DFT results

Formula & System & Theory & Remark & Result \\
\hline
N on O's site in amorphous Ga2O3 & at an O site originally bonded to Ga at 1.83 Å, Ga at 1.91 Å, Ga at 1.92 Å, Fermi level at the conduction band minimum, against ½N2 and ½O2 & HISS & a learned potential made the glass; not checked against measurements, and a related check on crystals missed; a single hole may be bound too weakly; one site in one model & defect formation energy E^f[X^q] for q = 0 4.47 eV \\
SiBr adsorbed on the W(110) surface & - & RPBE//rev-vdW-DF2 & the same calculation in rev-vdW-DF2 missed its lab check & ΔE$_{f}$ (vs. SiH$_{4}$(g), HBr(g), H$_{2}$(g)) -2.23 eV \\
ZnO adsorbed on Mo(110) & - & optB88-vdW//rev-vdW-DF2 & the same calculation in rev-vdW-DF2 missed its lab check; some starts fell apart, so it may be short-lived & ΔE$_{f}$ (vs. Zn(s), H$_{2}$O(g), H$_{2}$(g)) -0.92 eV \\
interstitial O$_{2}$ molecule in 2:1:2 amorphous In-Ga-Zn oxide (ratio In:Ga:Zn) & at a site beside a void where it rests at charge 0 as a triplet O2 molecule, with O bonded to Zn at 2.36 Å, and O bonded to no metal, Fermi level at the conduction band minimum, against O2 gas & DFT-r2SCAN & a learned potential made the glass; not checked against measurements, and a related check on crystals missed; without dispersion; one site in one model & defect formation energy E^f[X^q] for q = 0 0.85 eV; defect formation energy E^f[X^q] for q = -2 0.80 eV \\